Calculated properties

According to r2SCAN+U, AgNiCl3 (R3c) has a net moment of 0.00 μB/atom. According to DFT-PBE, Cr2Fe3Ge2 (R3m) has a density of 7.94 g/cm³, an energy above competing phases of 79 meV/atom, a cohesive energy of 4.38 eV/atom and a states at Fermi level of 0.72 per eV per atom. At the DFT (r2SCAN) level, SrLa2BeO5 (I4/mcm) shows a volume of 13.4 Å³/atom. At the r2SCAN+rVV10 level, ZnMn4S5 (R3m) shows a largest atomic moment of 4.10 μB, a magnetisation of 0.00 T and a lead of parallel spins over the best other order of -189 meV per magnetic atom. At the PBEsol against the same structure level, KAgS (P6_3/mmc) (compare: structure) shows an energy in PBEsol above the lower structure in its try's report of 14 meV per atom. According to DFT (r2SCAN), BaZnO2 (I-42d) has a density of 6.19 g/cm³, an energy above competing phases of 92 meV/atom and a cohesive energy of 4.47 eV/atom. According to DFT (r2SCAN), Na2CoP2O7 (P-1) has a largest atomic moment of 2.62 μB, a magnetisation of 0.00 T and a lead of parallel spins over the best other order of -1 meV per magnetic atom. According to DFT-PBE, Lu4GaS8 (F-43m) has a net moment of 0.00 μB/atom.